ordered Hf0.875Ti0.125O2 (P1, no. 1)
functional: DFT (r2SCAN)
temperature coefficient of the conduction band edge at room temperature (fixed lattice): -0.22 meV/K
conduction band edge shift due to zero-point motion in a fixed cell: -584 meV
fixed-lattice ΔE_CBM(300 K): -642 meV

Ruddlesden-Popper Sr2TiO4 (I4/mmm, no. 139)
functional: DFT (r2SCAN)
temperature coefficient of the valence band edge at room temperature (fixed lattice): 0.25 meV/K
zero-point shift ΔE_VBM without lattice expansion: 278 meV
VB edge energy shift ΔEv at room temperature excluding lattice expansion: 308 meV